Calculations on a neutral vacancy on the Ga sublattice (VGa) in α-Ga4GeO8 (Ga-rich chemical potentials, position 4i, (x, y, z) = (0.46, 0, 0.28)) with r2SCAN yield a defect formation energy without geometry optimisation of 10.30 eV and a net moment change of 1 Bohr magnetons.

Calculations on a neutral vacancy on the P sublattice (VP) in BaBPO5 (#152) (P-rich conditions) with r2SCAN yield a defect formation energy without geometry optimisation of 16.24 eV and a net moment change of 1 Bohr magnetons.

Calculations on a neutral vacancy on the Ge sublattice (VGe) in Cr5Ge3 (#140) (Wyckoff 4a, (x, y, z) = (0, 0, 0.25), Ge-rich chemical potentials) with r2SCAN yield a defect formation energy without geometry optimisation of 0.05 eV and a net moment change of 0.0 Bohr magnetons.

With r2SCAN, we obtain for a neutral Ag vacancy in MgAg2Zn (Fm-3m) (Ag-rich) a defect formation energy without geometry optimisation of 0.77 eV and a net moment change of 0.0 Bohr magnetons.

With r2SCAN, we obtain for a neutral vacancy on the Cu sublattice (VCu) in ScCuSi (#189) (Cu-rich conditions) a defect formation energy without geometry optimisation of 1.83 eV and a net moment change of 0.0 Bohr magnetons.

With r2SCAN, we obtain for a neutral vacancy on the Zn sublattice (VZn) in Sr3ZnPtO6 (#167) (Zn-rich conditions) a defect formation energy without geometry optimisation of 5.23 eV and a net moment change of 1.8 Bohr magnetons.

With r2SCAN, we obtain for a neutral vacancy on the O sublattice (VO) in periclase (MgO) (O-rich conditions) a defect formation energy without geometry optimisation of 7.41 eV and a net moment change of 0.0 Bohr magnetons.

Calculations on a neutral vacancy on the Ba sublattice (VBa) in BaAg2GeS4 (#121) (Ba-rich conditions) with r2SCAN yield a defect formation energy without geometry optimisation of 6.16 eV and a net moment change of 0.0 Bohr magnetons.

With r2SCAN+rVV10, we obtain for a neutral vacancy on the La sublattice (VLa) in La6Ge2PS3 (#12) (La-rich chemical potentials, position 4i, (x, y, z) = (0.5, 0, 0.75)) a defect formation energy without geometry optimisation of 5.33 eV.

With r2SCAN, we obtain for a neutral S vacancy in La3AlTiS7 (P63) (site 6c at 0.1 0.58 0.28, S-rich) a defect formation energy without geometry optimisation of 4.33 eV and a net moment change of 0.0 Bohr magnetons.

Calculations on a neutral Hf vacancy in HfMn2Pt9 (P4/mmm) (Hf-rich) with r2SCAN yield a defect formation energy without geometry optimisation of 5.38 eV and a net moment change of -1.3 Bohr magnetons.

With r2SCAN, we obtain for a neutral vacancy on the Ta sublattice (VTa) in BaTa6O16 (#38) (2b site (0.5, 0, 0.41), under Ta-rich conditions) a defect formation energy without geometry optimisation of 20.24 eV and a net moment change of 1.1 Bohr magnetons.

Calculations on a neutral vacancy on the Mo sublattice (VMo) in orthorhombic Sc2Mo3O12 (4c position, (x, y, z) = (0, 0.98, 0.25), molybdenum-rich environment) with r2SCAN yield a defect formation energy without geometry optimisation of 18.42 eV and a net moment change of 2 Bohr magnetons.

Calculations on a neutral vacancy on the Sb sublattice (VSb) in Sb2Se3 (#12) (Sb-rich chemical potentials, position 4i, (x, y, z) = (0.11, 0, 0.45)) with r2SCAN+rVV10 yield a defect formation energy without geometry optimisation of 2.80 eV.

With r2SCAN, we obtain for a neutral Zr vacancy in ZrCo6Ge6 (P6/mmm) (Zr-rich) a defect formation energy without geometry optimisation of 2.25 eV and a net moment change of 0.0 Bohr magnetons.

With r2SCAN+rVV10, we obtain for a neutral vacancy on the Al sublattice (VAl) in In7AlSb8 (#216) (Al-rich conditions) a defect formation energy without geometry optimisation of 2.92 eV.